Computed values

cubic Cu (Fm-3m, No. 225), [1-10] step on the (110) surface, unreconstructed, one layer high, from the vicinal (5 5 -1) surface with terraces 8.9 Å wide, for the Cu atom with 9 neighbours within 3.03 Å by GGA-PBEsol -> outward relaxation perpendicular to the vicinal surface relative to the bulk-terminated position -0.01 Å, mean bond-length relaxation (d − d<sub>bulk</sub>)/d<sub>bulk</sub> -0.7 %, ε<sub>d</sub> − E<sub>F</sub> (occupied states only) -2.57 eV
cubic NiAl (Pm-3m, No. 221), surface step running in the [011] direction on the (100) facet with aluminum termination, unreconstructed, one layer high, from the vicinal (2 -1 1) surface with terraces 4.0 Å wide, lowest-energy edge termination in PBEsol at midway chemical potentials, whose least coordinated atom is Al with 6 neighbours, stoichiometric, for the Ni atom with 13 neighbours within 2.98 Å by GGA-PBEsol -> outward relaxation perpendicular to the vicinal surface relative to the bulk-terminated position 0.00 Å, mean bond-length relaxation (d − d<sub>bulk</sub>)/d<sub>bulk</sub> -0.1 %, ε<sub>d</sub> − E<sub>F</sub> (occupied states only) -2.37 eV
cubic TiN (Fm-3m, No. 225), [010] step on the (100) surface, unreconstructed, one layer high, from the vicinal (201) surface with terraces 4.2 Å wide, for the N atom with 4 neighbours within 2.53 Å by GGA-PBEsol -> outward relaxation perpendicular to the vicinal surface relative to the bulk-terminated position 0.02 Å, mean bond-length relaxation (d − d<sub>bulk</sub>)/d<sub>bulk</sub> -0.8 %